First-principles data

We ran r2SCAN with independent particles and HSE06's gap, where absorption reaches 1 per μm on fergusonite lanthanum orthoniobate (C2/c, #15) (remark: by direct transitions alone, 0.09 eV above the indirect gap) and found that its photon energy at which absorption reaches 1 per μm is 5.46 eV. When Ga7N8Sc (Cm, #8) is calculated with r2SCANh, of the electrons alone, at long wavelengths, the birefringence is 0.025 and the refractive index is 2.309. We ran r2SCAN+rVV10 on hexagonal antiperovskite Ba3NSb (P63/mmc, #194) and found that its volume is 33 Å³/atom. When Ga6TeSe4S4 (Pmmn) is calculated with HSE06+D3, the theoretical band gap is 1.4 eV.